First-principles data

## BaPtP (space group P2₁3), Te_P, 25% Te doping
DFT-PBEsol results
electronic density of states near the Fermi level (within about 0.4 eV): 0.431 states/eV per atom

## Si3CGe2 (space group Cm), neutral Ge interstitial, 36-atom cell
GFN1-xTB (tight binding) results
electronic density of states near the Fermi level (within about 0.4 eV): 0.089 states/eV per atom

## SnSi₇Ge₇C (space group R3m)
RPBE results
electronic density of states near the Fermi level (within about 0.4 eV): 0.083 states/eV per atom

## TaVC (space group P3m1), N_C, substitution level 1/9
DFT-r2SCAN results
electronic density of states near the Fermi level (within about 0.4 eV): 0.414 states/eV per atom

## dhcp Al, neutral V_Al (site 2 of 2), 48-atom simulation cell
DFT (LDA) results
remark: doubtful
electronic density of states near the Fermi level (within about 0.4 eV): 0.440 states/eV per atom

## SnGeCSi₉ (space group Cm)
DFT-r2SCAN results
electronic density of states near the Fermi level (within about 0.4 eV): 0.099 states/eV per atom

## Sn₂PbSi (space group Pmm2), In_Sn (next to 2 Pb and 2 Sn), 12.5% In doping
PBEsol+D3(BJ) results
electronic density of states near the Fermi level (within about 0.4 eV): 0.245 states/eV per atom

## CoAl7 (space group P-6m2)
DFT-PBEsol results
electronic density of states near the Fermi level (within about 0.4 eV): 0.497 states/eV per atom
spin polarization around the Fermi energy: -6.87 %
maximum local spin moment: 0.435 Bohr magnetons

## Fe₂CoNi (space group P4/mmm)
DFT-r2SCAN results
electronic density of states near the Fermi level (within about 0.4 eV): 0.870 states/eV per atom
spin polarization around the Fermi energy: -68.09 %
maximum local spin moment: 3.079 Bohr magnetons

## AgSn₂ (space group Fm3̄m)
DFT-r2SCAN results
electronic density of states near the Fermi level (within about 0.4 eV): 0.467 states/eV per atom

## TaNbC₂ (space group P6̄m2), neutral V_Ta, 36-atom simulation cell
AM05 results
electronic density of states near the Fermi level (within about 0.4 eV): 0.590 states/eV per atom

## Pt₃Ag (space group Cmmm), biaxially strained by +0.5% in the (110) plane
DFT-PBEsol results
electronic density of states near the Fermi level (within about 0.4 eV): 0.881 states/eV per atom

## MoSiAs (space group P4/nmm), Sb_Si, substitution level 1/8
MS2 results
electronic density of states near the Fermi level (within about 0.4 eV): 0.519 states/eV per atom

## WTi3O8 (space group Cmmm)
DFT (LDA) results
remark: doubtful
electronic density of states near the Fermi level (within about 0.4 eV): 0.503 states/eV per atom

## WB (space group C2/c), neutral Oᵢ, 32-atom simulation cell
DFT-PBE results
electronic density of states near the Fermi level (within about 0.4 eV): 0.310 states/eV per atom

## TaWSe4 (space group P-6m2), Cl substituting for Se (next to 3 W), under +0.5% of biaxial strain in the (0001) plane, 1 in 16
DFT-PBE results
electronic density of states near the Fermi level (within about 0.4 eV): 0.388 states/eV per atom

## InGaNAs (space group P3m1), S_As, 11.1% S doping
DFT-PBE results
electronic density of states near the Fermi level (within about 0.4 eV): 0.264 states/eV per atom

## In4NP2Sb (space group P-4m2), As substituting for P, 1 in 8
DFT-r2SCAN results
remark: doubtful
electronic density of states near the Fermi level (within about 0.4 eV): 0.092 states/eV per atom

## Fe₂As (space group P6̄2m)
DFT-r2SCAN results
electronic density of states near the Fermi level (within about 0.4 eV): 0.867 states/eV per atom
spin polarization around the Fermi energy: -50.32 %
maximum local spin moment: 2.805 Bohr magnetons
observed: Fe2As (P4/nmm): ordered moment 2.05 μB (for Fe, 290 K, Fe II site)

## ZrWAlC (space group P6̄m2), Ta_Zr, substitution level 1/8
DFT-PBEsol results
electronic density of states near the Fermi level (within about 0.4 eV): 0.479 states/eV per atom

## TaMoSe₂Te₂ (space group P3m1), neutral Te_Se (next to 3 Mo), 24-atom simulation cell
DFT (LDA) results
electronic density of states near the Fermi level (within about 0.4 eV): 0.475 states/eV per atom

## fcc Ag
DFT-PBEsol results
remark: doubtful
electronic density of states near the Fermi level (within about 0.4 eV): 0.261 states/eV per atom

## Ge₇C (space group P3m1), Ga_Ge (site 5 of 7), 3.57% Ga doping
GFN1-xTB (tight binding) results
electronic density of states near the Fermi level (within about 0.4 eV): 0.238 states/eV per atom

## In₂AlN₂As (space group Pm), Cd_Al (site 1 of 2), substitution level 1/4
DFT-PBEsol results
electronic density of states near the Fermi level (within about 0.4 eV): 0.086 states/eV per atom

## Mg14HfSn (space group Amm2), neutral Mg vacancy (site 5 of 7), 32-atom cell
DFT (LDA) results
electronic density of states near the Fermi level (within about 0.4 eV): 0.492 states/eV per atom

## Zr2InC MAX phase (space group P63/mmc), neutral Zr-on-In antisite, 32-atom cell
DFT-PBEsol results
electronic density of states near the Fermi level (within about 0.4 eV): 0.462 states/eV per atom

## Hg₂PBr (space group R3m)
DFT-PBE results
electronic density of states near the Fermi level (within about 0.4 eV): 0.115 states/eV per atom

## hcp Au(101̄0) surface (space group P6₃/mmc), 5.0 Å thick film
DFT-r2SCAN results
electronic density of states near the Fermi level (within about 0.4 eV): 0.257 states/eV per atom

## MoSiC₂ (space group P3m1), As_C (next to 4 Mo), substitution level 1/16
DFT (LDA) results
electronic density of states near the Fermi level (within about 0.4 eV): 0.387 states/eV per atom

## Hf2Nb2C2PN (space group I4/mmm)
DFT-r2SCAN results
electronic density of states near the Fermi level (within about 0.4 eV): 0.390 states/eV per atom

## TaSnSe₄ (space group P3̄m1), Sb_Sn, substitution level 1/4
PBE+D3(BJ) results
electronic density of states near the Fermi level (within about 0.4 eV): 0.385 states/eV per atom

## TaNb₂P₃ (space group P6̄m2)
optB88-vdW results
electronic density of states near the Fermi level (within about 0.4 eV): 0.290 states/eV per atom